Computed values

- clean amorphous InGaZnO$_4$ surface, N atom (in C6H15InN; bonded to 3 C and In) of reacted (3-dimethylaminopropyl)dimethylindium (split into C6H15InN (on O) and CH3 (on In)), coverage 0.86 per nm²: r²SCAN ΔSCF on r²SCAN+rVV10 geometries (remark: its lab check passed, but had no case like this; one small patch, and a learned potential made the glass; other products may be lower) core-level N 1s binding energy (from the vacuum level of the adsorbate-free surface, calibrated to one measured line) 405.75 eV
- α-cristobalite SiO$_2$(101) surface with 4.9 single silanol groups per nm², surface O atom (bonded to Si, and to Mo of the adsorbate; 0.1 Å above the adsorbate-free surface's top heavy atom) beside the adsorbed product of the step O-H* + MoOCl4 → O-MoOCl3* + HCl, coverage 0.61 per nm²: PBEsol ΔSCF on r²SCAN+rVV10 geometries (remark: its lab check passed, but had no case like this; the product may have lower forms) core-level O 1s binding energy (from the vacuum level of the adsorbate-free surface, calibrated to one measured line) 538.09 eV, core-level O 1s binding-energy shift (relative to the substrate's own line) 0.15 eV